Computed values

VMn2Ru3 (P4/mmm) by r2SCAN => V 3d PDOS per atom integrated over occupied states 3.8, barycentre of the filled part of the V 3d band referenced to the Fermi energy -2.75 eV, Mn 3d PDOS per atom integrated over occupied states 5.5, barycentre of the filled part of the Mn 3d band referenced to the Fermi energy -2.76 eV, Ru 4d PDOS per atom integrated over occupied states 7.4, barycentre of the filled part of the Ru 4d band referenced to the Fermi energy -2.83 eV
cubic NpDyK2O6 (Fm-3m, No. 225) by r2SCAN => enthalpy of formation -2.88 eV atom⁻¹
monoclinic Rb3IBrF (C2/m, No. 12) by r²SCAN+rVV10 => enthalpy of formation -2.14 eV atom⁻¹
A15 AuTi3 by r2SCAN => Fermi-level DOS including spin-orbit effects 0.85 per eV per atom
rhombohedral Co12Fe5La2 (R-3m, No. 166) by r2SCAN => V/N 13.5 Å3/atom
monoclinic Mn2P5O15 (P2/c, No. 13) by r²SCAN+U => N_3d(EF) of Mn in states/(eV·Mn atom) 0.88, N_3p(EF) of P in states/(eV·P atom) 0.006, N_2p(EF) of O in states/(eV·O atom) 0.058
triclinic C26H8F2N4S4 (P-1, No. 2) by r²SCAN+rVV10 => rate of change of the band gap with pressure 12.8 meV/GPa, calculated volume deformation potential of the band gap aV -0.19 eV, calculated direct-gap volume deformation potential aV -0.19 eV, incompressibility K 14.7 GPa
orthorhombic Cu3SF2 (Imm2, No. 44) by r2SCAN => unscreened free-carrier plasma energy ħω_p 2.92 eV, smallest eigenvalue of the unscreened plasma frequency tensor 0.80 eV, lowest plasmon frequency 2.21 eV, interband threshold energy Eib 0.67 eV, spectral width of the transmission window above the plasmon 0.00 eV, opaque-surface solar absorptance α_sol 65 %
hexagonal ZnAgMg (P-6m2, No. 187) by r2SCAN => Ag 4d PDOS per atom integrated over occupied states 9.9, barycentre of the filled part of the Ag 4d band referenced to the Fermi energy -5.39 eV, Zn 3d PDOS per atom integrated over occupied states 10, barycentre of the filled part of the Zn 3d band referenced to the Fermi energy -7.67 eV
rhombohedral In2AgTlCl8 (R-3, No. 148) by r²SCAN+rVV10 => E above hull 64 meV atom⁻¹, cohesive energy (E_coh) 3.01 eV atom⁻¹, crystal density 4.19 g/cm3, formation energy with SOC -1.220 eV atom⁻¹
orthorhombic Ag5PdMg2 (Pbam, No. 55) by r2SCAN => resistivity–mean free path product along the worst axis 12.1 ×10⁻¹⁶ Ω m²
SmNi2Si2 (I4/mmm) by r2SCAN => plasma frequency 4.99 eV, RMS Fermi velocity 4.83 ×10⁵ m/s, ρλ 10.6 ×10⁻¹⁶ Ω m², smallest intraband plasma frequency 4.54 eV, max. plasma freq. 5.77 eV, ρλ along the most favorable axis 8.79 ×10⁻¹⁶ Ω m²
orthorhombic RuErGe (Pnma, No. 62) by r2SCAN => plasma frequency 3.07 eV, RMS Fermi velocity 2.91 ×10⁵ m/s, ρλ 16.4 ×10⁻¹⁶ Ω m², smallest intraband plasma frequency 2.20 eV, max. plasma freq. 3.82 eV, ρλ along the most favorable axis 11.5 ×10⁻¹⁶ Ω m²
monoclinic Al6Ag2Sr7F34 (C2/m, No. 12) by r²SCAN shifted to the HSE06 gap => static refractive index n(0) 1.46, high-frequency dielectric constant 2.13, refractive index n (λ = 589 nm) 1.47, long-wavelength refractive-index anisotropy 0.003, refractive-index anisotropy at 589 nm 0.003, V-number 110
rhombohedral Pd7Ba2 (R-3m, No. 166) by r2SCAN => average atomic basin volume of barium from Bader analysis 23.4 Å³, average atomic basin volume of palladium from Bader analysis 19.1 Å³
tetragonal W2SrSi2C (P4/mmm, No. 123) by r2SCAN => small-sphere absorption in water over the 400–700 nm range 13 μm²/μm³, small-sphere absorption in water over the 700–1350 nm range 4.6 μm²/μm³